Calculated properties

Task: estimate the DD-PBE0 on HSE06 geometries result for Ta on the Zr site neighboring Y on the Zr site in monoclinic O₂Zr (spin-1/2 center with charge +1 and roughly C1 symmetry).
Answer: total oxygen spin population 1.04 electrons, total tantalum spin population 0.00 electrons, total yttrium spin population -0.01 electrons and total zirconium spin population -0.04 electrons